Computed values

According to GGA-PBEsol, polar orthorhombic (Pca21) HfO2 with Ba on 3.12% of the cation sites and compensating vacancies on 1.56% of the O sites (stress-free, one quasi-random Hf31BaO63 cell, uniform polarization reversal with oxygen crossing the cation planes, through Pbcm) (remark: not checked against measurements) has a barrier height for polarization switching of 157.8 meV per formula unit, a ΔE between final and initial polarization states, E<sub>final</sub> − E<sub>initial</sub>, with dopants kept on their original sites of -0.1 meV per formula unit and a half the switched polarization along c of 64.9 μC cm⁻².
According to HSE06 on r2SCAN+rVV10 geometries, rock salt AlN with Be on 2.08% of the cation sites and O on 2.08% of the anion sites (stress-free, one quasi-random Al47BeN47O cell) (remark: this method missed its lab check) has a theoretical E<sub>gap</sub> (counting any defect levels) of 6.08 eV.
According to RPBE on rescaled r2SCAN geometries, a substrate-free layer, 0.45 nm thick, parallel to the (100) plane of cubic nickel disilicide in Fm-3m, no. 225 (3-atomic-layer slab with two Si-terminated surfaces) (remark: this method missed its lab check on elements' work functions) has an electron work function of 4.58 eV.
At the r²SCAN level, P substituting for Ti at the (113) twin boundary in C54 TiSi2 (2.79 solute atoms per nm², with a the shortest axis and c the longest) shows a nearest-neighbour P–Si spacing (minimum) of 2.47 Å, a nearest-neighbour P–Ti spacing (minimum) of 2.53 Å, a QTAIM (Bader) atomic charge of the P solute of -0.96 e and a normal expansion relative to the clean grain boundary of -0.06 Å.
According to PBEsol ΔSCF on r2SCAN+rVV10 geometries, a C atom (bonded to 3 H and O; C-O 1.40 Å) of intact adsorbed Ti(OMe)4 on bare RuAl(110) (coverage 1.00 per nm²) (remark: not checked against measurements) has a core-level C 1s binding-energy shift (relative to C bonded to 3 H and O in gaseous Ti(OMe)4, after adding the adsorbate-free surface's work function) of -1.33 eV.
According to PBEsol on rescaled r2SCAN geometries, one additional N atom incorporated in an amorphous Ti<sub>42</sub>Si<sub>8</sub>N<sub>50</sub> matrix (in one cell, at the highest saddle of the easiest endless path, with nearby atoms N 1.39, Ti 2.02, Ti 2.02, Ti 2.13, Ti 2.17 Å away, without zero-point energy) (remark: not checked against measurements; exchange with the host's own atoms wasn't searched, and may be easier; for H in metallic glasses such barriers are mostly above the measured ones; a learned potential made the glass) has a permeation activation energy (per atom, referenced to gas-phase N<sub>2</sub>) of 1.09 eV.
According to RPBE//r2SCAN+rVV10, the removal of one surface atom as NH3(g) on AlN(10-10), with one OH on each top Al and one H on each top N, after adsorbing 2.2 HCl per nm² (cell area 0.93 nm²) (remark: not checked against measurements; a rebuilt layer, which a real surface needn't reach; an upper bound; the starting surface has a lower form) has a minimum removal energy over the sites sampled, any ligands coming from the surface of 1.19 eV.
According to rev-vdW-DF2//r2SCAN+rVV10, the reaction 1/2 O2(g) → O(surface) on initially clean Al(110) after adsorption of 13.3 O atoms per nm² (cell area 0.90 nm²) (remark: r2SCAN+rVV10 missed its lab check; a rebuilt layer, which a real surface needn't reach) has a coverage-averaged reaction energy, 0 → this coverage of -4.78 eV and a mean energy change of the reaction on going from 8.9 nm⁻² to this coverage of -5.05 eV.